Simulation summary

* CaRuN (P4_2/mmc): HISS elastic constant C33 139.0 GPa, elastic constant C44 49.94 GPa, Poisson's ratio (Hill average) 0.278, longitudinal speed of sound in a polycrystal 6.455 km/s, transverse speed of sound in a polycrystal 3.580 km/s, elastic Debye temperature 476.8 K
* Mo8Al3B (P422): hybrid DFT (HSE06) elastic constant C33 366.1 GPa, elastic constant C44 129.8 GPa, Poisson's ratio (Hill average) 0.284, longitudinal speed of sound in a polycrystal 6.788 km/s, transverse speed of sound in a polycrystal 3.727 km/s, elastic Debye temperature 509.5 K
* HfRh4Zn2Al (P4/mmm): DFT (PBEsol) elastic constant C33 298.0 GPa, elastic constant C44 108.3 GPa, Poisson's ratio (Hill average) 0.307, longitudinal speed of sound in a polycrystal 5.435 km/s, transverse speed of sound in a polycrystal 2.868 km/s, elastic Debye temperature 396.3 K
* RbLiWO4 (I-4): DFT-LDA elastic constant C33 60.52 GPa, elastic constant C44 3.88 GPa, Poisson's ratio (Hill average) 0.341, longitudinal speed of sound in a polycrystal 3.169 km/s, transverse speed of sound in a polycrystal 1.557 km/s, elastic Debye temperature 204.1 K
* Ir2Al2Ge (P-3m1): HISS elastic constant C33 343.6 GPa, elastic constant C44 97.96 GPa, Poisson's ratio (Hill average) 0.312, longitudinal speed of sound in a polycrystal 5.474 km/s, transverse speed of sound in a polycrystal 2.862 km/s, elastic Debye temperature 383.9 K
* Ca2Zn2GeSn (P-6m2): hybrid DFT (HSE06) elastic constant C33 55.39 GPa, elastic constant C44 33.54 GPa, Poisson's ratio (Hill average) 0.192, longitudinal speed of sound in a polycrystal 4.563 km/s, transverse speed of sound in a polycrystal 2.819 km/s, elastic Debye temperature 321.8 K
* AlSiO3 (P-31m): DFT (PBEsol) elastic constant C33 239.7 GPa, elastic constant C44 58.96 GPa, Poisson's ratio (Hill average) 0.261, longitudinal speed of sound in a polycrystal 9.328 km/s, transverse speed of sound in a polycrystal 5.303 km/s, elastic Debye temperature 793.7 K
* NbWMo4 (P3m1): DFT (PBEsol) elastic constant C33 411.1 GPa, elastic constant C44 140.8 GPa, Drude plasma energy (mean over directions) 7.864 eV, Drude plasma energy (in the basal plane) 7.863 eV, Drude plasma energy (along c) 7.867 eV, resistivity times mean free path, ρλ (mean over directions) 7.159 10⁻¹⁶ Ω m²
* Cu2NbAs2 (P-3m1): hybrid DFT (HSE06) elastic constant C33 178.0 GPa, elastic constant C44 61.33 GPa, Poisson's ratio (Hill average) 0.350, longitudinal speed of sound in a polycrystal 4.956 km/s, transverse speed of sound in a polycrystal 2.379 km/s, elastic Debye temperature 314.3 K
* CsPbTlCl6 (P312): DFT-LDA (remark: doubtful: it relaxed to a cell whose proportions differ from the given one's by over 8%) elastic constant C33 7.95 GPa, elastic constant C44 6.76 GPa, Poisson's ratio (Hill average) 0.400, longitudinal speed of sound in a polycrystal 1.942 km/s, transverse speed of sound in a polycrystal 0.793 km/s, elastic Debye temperature 82.81 K
* ScPt5S (P4/mmm): DFT (PBEsol) elastic constant C33 266.1 GPa, elastic constant C44 47.77 GPa, Poisson's ratio (Hill average) 0.374, longitudinal speed of sound in a polycrystal 4.177 km/s, transverse speed of sound in a polycrystal 1.873 km/s, elastic Debye temperature 251.8 K
* Zr4S2Se5Te (P3m1): rVV10 elastic constant C33 44.20 GPa, elastic constant C44 10.67 GPa, Poisson's ratio (Hill average) 0.245
* MgCuZn2 (P6_3/mmc): DFT (PBEsol) elastic constant C33 135.3 GPa, elastic constant C44 47.66 GPa, Poisson's ratio (Hill average) 0.299, longitudinal speed of sound in a polycrystal 4.723 km/s, transverse speed of sound in a polycrystal 2.528 km/s, elastic Debye temperature 339.4 K
* Cd4SSeTe2 (I-42m): DFT (PBEsol) elastic constant C33 58.71 GPa, elastic constant C44 20.14 GPa, Poisson's ratio (Hill average) 0.360, longitudinal speed of sound in a polycrystal 3.467 km/s, transverse speed of sound in a polycrystal 1.621 km/s, elastic Debye temperature 174.8 K
* Zr4AsN2S (P-6m2): DFT (PBEsol) elastic constant C33 321.9 GPa, elastic constant C44 145.1 GPa, Poisson's ratio (Hill average) 0.258, longitudinal speed of sound in a polycrystal 6.892 km/s, transverse speed of sound in a polycrystal 3.937 km/s, elastic Debye temperature 528.7 K
* YHf2N3 (I4/mmm): DFT (PBEsol) elastic constant C33 543.8 GPa, elastic constant C44 149.0 GPa, Poisson's ratio (Hill average) 0.219, longitudinal speed of sound in a polycrystal 6.487 km/s, transverse speed of sound in a polycrystal 3.891 km/s, elastic Debye temperature 556.5 K
* Ta4NbCN4 (P3m1): DFT (PBEsol) elastic constant C33 844.4 GPa, elastic constant C44 215.9 GPa, Poisson's ratio (Hill average) 0.223, longitudinal speed of sound in a polycrystal 6.938 km/s, transverse speed of sound in a polycrystal 4.145 km/s, elastic Debye temperature 618.8 K
* LuRh2PtB (P4/mmm): rev-vdW-DF2 elastic constant C33 387.5 GPa, elastic constant C44 59.60 GPa, Poisson's ratio (Hill average) 0.315, longitudinal speed of sound in a polycrystal 4.867 km/s, transverse speed of sound in a polycrystal 2.530 km/s, elastic Debye temperature 344.5 K
* HfIr2Si2 (I4/mmm): DFT (PBEsol) elastic constant C33 413.5 GPa, elastic constant C44 77.66 GPa, Poisson's ratio (Hill average) 0.305, longitudinal speed of sound in a polycrystal 5.239 km/s, transverse speed of sound in a polycrystal 2.774 km/s, elastic Debye temperature 372.8 K
* HfCuP (P-6m2): DFT (r2SCAN) elastic constant C33 241.7 GPa, elastic constant C44 111.0 GPa, Poisson's ratio (Hill average) 0.280, longitudinal speed of sound in a polycrystal 5.349 km/s, transverse speed of sound in a polycrystal 2.955 km/s, elastic Debye temperature 400.6 K
* Mg2Y3Zn (P-3m1): hybrid DFT (HSE06) elastic constant C33 111.7 GPa, elastic constant C44 28.16 GPa, Poisson's ratio (Hill average) 0.222, longitudinal speed of sound in a polycrystal 4.764 km/s, transverse speed of sound in a polycrystal 2.848 km/s, elastic Debye temperature 316.2 K
* TiMoN (P4/nmm): hybrid DFT (HSE06) elastic constant C33 516.7 GPa, elastic constant C44 125.0 GPa, Poisson's ratio (Hill average) 0.269, longitudinal speed of sound in a polycrystal 7.955 km/s, transverse speed of sound in a polycrystal 4.475 km/s, elastic Debye temperature 655.2 K
* K2CdGeO4 (I-4): DFT (PBEsol) elastic constant C33 42.90 GPa, elastic constant C44 26.33 GPa, Poisson's ratio (Hill average) 0.364, longitudinal speed of sound in a polycrystal 4.136 km/s, transverse speed of sound in a polycrystal 1.915 km/s, elastic Debye temperature 252.0 K
* Ti2RhPtAl2 (P-6m2): DFT (r2SCAN) elastic constant C33 236.6 GPa, elastic constant C44 16.96 GPa, Poisson's ratio (Hill average) 0.385, longitudinal speed of sound in a polycrystal 5.237 km/s, transverse speed of sound in a polycrystal 2.265 km/s, elastic Debye temperature 309.5 K